Computed values

* pristine molybdenum (110) substrate, surface Mo atom (bonded to 10 Mo, and to 2 C of the adsorbate; 0.1 Å above the adsorbate-free surface's top heavy atom; one of 4 alike) beside reacted Hf(MeCp)2Me(OMe) (rearranged), θ = 0.65 nm⁻²: r2SCAN on r2SCAN+rVV10 geometries (remark: other products may be lower) ground-state q_Bader(Mo) 0.25 e, final-state Bader charge of Mo, including the core-hole charge -0.20 e, range of initial-state Mo 3d5/2 core-level shifts among like atoms (max − min) 0.37 eV